Computed values

Formula	Symmetry	System	Method	Remark	Result
monoclinic zirconium dioxide	P21/c	Nb-La pair (Nb(Zr)–La(Zr)), charge +1, spin 1/2, about C1 symmetry, nucleus: O with 1 O at 2.10 Å and 4 Zr at 2.21 to 2.51 Å, with the most spin	PBEsol on HSE06 geometries	a lower, rearranged state exists	isotropic ¹⁷O hyperfine coupling a -51.4 MHz; axial ¹⁷O hyperfine coupling b (A∥ = a + 2b) -65.4 MHz; quadrupole coupling eQVzz/h of ¹⁷O -5.95 MHz; net spin on the atom (in its Voronoi cell) 0.419 electrons
ferroelectric orthorhombic hafnia	-	H-Ti pair (H(i)–Ti(Hf)), charge +2, spin 1/2, about C1 symmetry, nucleus: O with 3 Hf at 2.01 to 2.20 Å, 4.97 Å from the atom with the most spin	r²SCAN on HSE06 geometries	the electron may be partly the host's own; in a test radical the isotropic part was over 25% off the all-electron value	isotropic ¹⁷O hyperfine coupling a -5.07 MHz; axial ¹⁷O hyperfine coupling b (A∥ = a + 2b) -4.43 MHz
tetragonal STO	I4/mcm	Mn dopant on a Ti site, charge -1, spin 2, about C1 symmetry, nucleus: O with 1 Ti at 1.88 Å, 1 Mn at 1.98 Å and 4 Sr at 2.67 to 2.83 Å, 1.98 Å from the atom with the most spin	r²SCAN on HSE06 geometries	some of the distortion may be the host's own; in a test radical the isotropic part was over 25% off the all-electron value	isotropic ¹⁷O hyperfine coupling a -4.38 MHz; axial ¹⁷O hyperfine coupling b (A∥ = a + 2b) 0.48 MHz
beta-Ga2O3	C2/m	S on O's site next to a vacancy of O, charge +1, spin 1/2, on the O site with 3 Ga at a mean 1.91 Å and the O site with 3 Ga at a mean 1.91 Å, about C1 symmetry, nucleus: O with 3 Ga at 1.84 to 1.95 Å, 1.85 Å from the atom with the most spin	PBEsol on HSE06 geometries	this charge is never the stable one	isotropic ¹⁷O hyperfine coupling a -28.4 MHz; axial ¹⁷O hyperfine coupling b (A∥ = a + 2b) -6.50 MHz; quadrupole coupling eQVzz/h of ¹⁷O 6.52 MHz; net spin on the atom (in its Voronoi cell) 0.042 electrons
alpha-Al2O3	R-3c	La on Al's site next to Zn on Al's site, charge 0, spin 1/2, about C1 symmetry, nucleus: O with 4 Al at 1.85 to 1.98 Å, 2.54 Å from the atom with the most spin	DFT-HSE06	-	isotropic ¹⁷O hyperfine coupling a -4.90 MHz; axial ¹⁷O hyperfine coupling b (A∥ = a + 2b) -5.80 MHz; quadrupole coupling eQVzz/h of ¹⁷O 2.22 MHz; field-gradient asymmetry η 0.58; net spin on the atom (in its Voronoi cell) 0.031 electrons; net s spin on the atom (in its PAW sphere) 0.001 electrons
alpha-quartz germania	P3121	Si-F pair (Si(Ge)–F(O)), charge 0, spin 1/2, about C1 symmetry, nucleus: O with 1 Si at 1.62 Å and 1 Ge at 1.75 Å, 3.49 Å from the atom with the most spin	DD-PBE0 on HSE06 geometries	this charge is never the stable one	isotropic ¹⁷O hyperfine coupling a -7.00 MHz; axial ¹⁷O hyperfine coupling b (A∥ = a + 2b) -0.61 MHz; quadrupole coupling eQVzz/h of ¹⁷O -6.77 MHz; net spin on the atom (in its Voronoi cell) 0.009 electrons
zircon (ZrSiO4)	-	vacancy-La pair (V(O)–La(Zr)), charge +2, spin 1/2, about C1 symmetry, nucleus: O with 1 Si at 1.64 Å and 2 Zr at 2.13 to 2.28 Å, 2.7 Å from the atom with the most spin	DD-PBE0 on HSE06 geometries	the defect's images may have set the spin's place	isotropic ¹⁷O hyperfine coupling a -5.25 MHz; axial ¹⁷O hyperfine coupling b (A∥ = a + 2b) -2.34 MHz; quadrupole coupling eQVzz/h of ¹⁷O 3.19 MHz; net spin on the atom (in its Voronoi cell) 0.012 electrons
C-type yttria	-	vacancy-Zr pair (V(O)–Zr(Y)), charge 0, spin 1/2, on the Y site with 6 O at a mean 2.28 Å, about C1 symmetry, nucleus: O with 1 Zr at 2.14 Å and 3 Y at 2.24 to 2.30 Å, 2.14 Å from the atom with the most spin	PBEsol on HSE06 geometries	-	isotropic ¹⁷O hyperfine coupling a -1.86 MHz; axial ¹⁷O hyperfine coupling b (A∥ = a + 2b) -2.82 MHz; net spin on the atom (in its Voronoi cell) 0.044 electrons
magnesium oxide	-	Ti-Na pair (Ti(Mg)–Na(Mg)), charge -1, spin 1, about C2v symmetry, nucleus: O with 6 Mg at 2.10 to 2.11 Å, 4.72 Å from the atom with the most spin, mean of 4 alike	PBEsol on HSE06 geometries	-	isotropic ¹⁷O hyperfine coupling a -1.06 MHz; axial ¹⁷O hyperfine coupling b (A∥ = a + 2b) -0.13 MHz; quadrupole coupling eQVzz/h of ¹⁷O 0.06 MHz; net spin on the atom (in its Voronoi cell) 0.001 electrons
A-type lanthana	-	H-Y pair (H(i)–Y(La)), charge 0, spin 1/2, about Cs symmetry, nucleus: O with 4 La at 2.35 to 2.43 Å and 1 H at 2.48 Å, 2.48 Å from the atom with the most spin	r²SCAN on HSE06 geometries	this charge is never the stable one; in a test radical the isotropic part was over 25% off the all-electron value	isotropic ¹⁷O hyperfine coupling a -13.1 MHz; axial ¹⁷O hyperfine coupling b (A∥ = a + 2b) -9.69 MHz
HfZrO4	Pc	Al on Hf's site next to W on Hf's site, polar orthorhombic phase, Hf and Zr in alternate (001) planes, charge -1, spin 1, about C1 symmetry, nucleus: O with 1 W at 2.06 Å, 1 Hf at 2.13 Å and 1 Zr at 2.14 Å, 2.06 Å from the atom with the most spin	DD-PBE0 on HSE06 geometries	-	isotropic ¹⁷O hyperfine coupling a 2.40 MHz; axial ¹⁷O hyperfine coupling b (A∥ = a + 2b) 2.36 MHz; quadrupole coupling eQVzz/h of ¹⁷O 2.65 MHz; net spin on the atom (in its Voronoi cell) 0.079 electrons